Calculations on Cs2KTe4U in P2/m with r2SCAN+rVV10 yield an electric field gradient Vzz at K of -0.96 ×10²¹ V/m², a K quadrupolar asymmetry parameter ηQ of 0.84, a modulus of the potassium nuclear quadrupole coupling e²Qq/h of 1.40 MHz and a highest K NQR frequency of 0.780 MHz.
Calculations on Al2Si4Y3 in C2/m with r2SCAN meta-GGA yield an electric field gradient Vzz at Al of 0.22 ×10²¹ V/m², an Al quadrupolar asymmetry parameter ηQ of 0.96, a modulus of the aluminum nuclear quadrupole coupling e²Qq/h of 0.766 MHz and a highest Al NQR frequency of 0.204 MHz.
With r2SCAN+U+rVV10, we obtain for MnCl2·2H2O in C2/m an electric field gradient Vzz at Mn of -3.87 ×10²¹ V/m², a Mn quadrupolar asymmetry parameter ηQ of 0.20, a modulus of the manganese nuclear quadrupole coupling e²Qq/h of 30.9 MHz, a highest Mn NQR frequency of 9.20 MHz, an electric field gradient Vzz at O of -15.8 ×10²¹ V/m² and an O quadrupolar asymmetry parameter ηQ of 0.62.
With r2SCAN meta-GGA, we obtain for FeSc2 in I4/mmm an electric field gradient Vzz at Sc of 0.58 ×10²¹ V/m², a Sc quadrupolar asymmetry parameter ηQ of 0.01, a modulus of the scandium nuclear quadrupole coupling e²Qq/h of 3.11 MHz, a highest Sc NQR frequency of 0.666 MHz, an electric field gradient Vzz at Fe of 1.43 ×10²¹ V/m² and a Fe quadrupolar asymmetry parameter ηQ of 0.02.
With r2SCAN meta-GGA, we obtain for CuFSe in P2/m an electric field gradient Vzz at Se of 36.5 ×10²¹ V/m², a Se quadrupolar asymmetry parameter ηQ of 0.02, an electric field gradient Vzz at F of -8.67 ×10²¹ V/m² and a F quadrupolar asymmetry parameter ηQ of 0.64.
With r2SCAN+rVV10, we obtain for La2SnTe5 in Pbam an electric field gradient Vzz at La of -3.43 ×10²¹ V/m², a La quadrupolar asymmetry parameter ηQ of 0.66, a modulus of the lanthanum nuclear quadrupole coupling e²Qq/h of 17.1 MHz and a highest La NQR frequency of 3.50 MHz.
With r2SCAN meta-GGA, we obtain for ScMg5Ag4 in P4/mmm an electric field gradient Vzz at Sc of 1.23 ×10²¹ V/m², a Sc quadrupolar asymmetry parameter ηQ of 0.00, a modulus of the scandium nuclear quadrupole coupling e²Qq/h of 6.52 MHz and a highest Sc NQR frequency of 1.40 MHz.
With r2SCAN+U, we obtain for FeMgO3 in R-3 an electric field gradient Vzz at O of 9.50 ×10²¹ V/m², an O quadrupolar asymmetry parameter ηQ of 0.43, a modulus of the oxygen nuclear quadrupole coupling e²Qq/h of 5.88 MHz and a highest O NQR frequency of 1.71 MHz.
Calculations on Ge2In3Mg3Pd in P-62m with r2SCAN meta-GGA yield an electric field gradient Vzz at Mg of -0.67 ×10²¹ V/m², a Mg quadrupolar asymmetry parameter ηQ of 0.14, a modulus of the magnesium nuclear quadrupole coupling e²Qq/h of 3.25 MHz, a highest Mg NQR frequency of 0.970 MHz, an electric field gradient Vzz at Pd of 4.88 ×10²¹ V/m² and a Pd quadrupolar asymmetry parameter ηQ of 0.00.
With r2SCAN+U, we obtain for Mn3Ni2O24P6Ti in P1 an electric field gradient Vzz at Ti of 0.48 ×10²¹ V/m², a Ti quadrupolar asymmetry parameter ηQ of 0.43, a modulus of the titanium nuclear quadrupole coupling e²Qq/h of 2.85 MHz and a highest Ti NQR frequency of 0.599 MHz.
With r2SCAN meta-GGA, we obtain for HfNpS6Sr2 in P2_1/c an electric field gradient Vzz at Sr of -3.32 ×10²¹ V/m², a Sr quadrupolar asymmetry parameter ηQ of 0.33, a modulus of the strontium nuclear quadrupole coupling e²Qq/h of 24.5 MHz, a highest Sr NQR frequency of 4.05 MHz, an electric field gradient Vzz at Hf of 4.66 ×10²¹ V/m² and a Hf quadrupolar asymmetry parameter ηQ of 0.49.
Calculations on I8K2Sn3 in C2/m with r2SCAN+rVV10 yield an electric field gradient Vzz at K of -0.88 ×10²¹ V/m², a K quadrupolar asymmetry parameter ηQ of 0.23, a modulus of the potassium nuclear quadrupole coupling e²Qq/h of 1.29 MHz and a highest K NQR frequency of 0.650 MHz.
With r2SCAN+U, we obtain for La4NiCo3O12 in P-1 an electric field gradient Vzz at Ni of -2.09 ×10²¹ V/m², a Ni quadrupolar asymmetry parameter ηQ of 0.83, a modulus of the nickel nuclear quadrupole coupling e²Qq/h of 8.20 MHz and a highest Ni NQR frequency of 4.54 MHz.
With r2SCAN meta-GGA, we obtain for Na2OSb2Ti2 in I4/mmm an electric field gradient Vzz at Na of 0.12 ×10²¹ V/m², a Na quadrupolar asymmetry parameter ηQ of 0.35, a modulus of the sodium nuclear quadrupole coupling e²Qq/h of 0.300 MHz, a highest Na NQR frequency of 0.153 MHz, an electric field gradient Vzz at Ti of 4.88 ×10²¹ V/m² and a Ti quadrupolar asymmetry parameter ηQ of 0.34.
With r2SCAN meta-GGA, we obtain for Co4Si4Y3 in I-43m an electric field gradient Vzz at Si of -4.33 ×10²¹ V/m² and a Si quadrupolar asymmetry parameter ηQ of 0.00.
With r2SCAN+rVV10, we obtain for Cl6KRuTl in C2 an electric field gradient Vzz at Ru of 18.8 ×10²¹ V/m², a Ru quadrupolar asymmetry parameter ηQ of 0.83, a modulus of the ruthenium nuclear quadrupole coupling e²Qq/h of 209 MHz and a highest Ru NQR frequency of 56.7 MHz.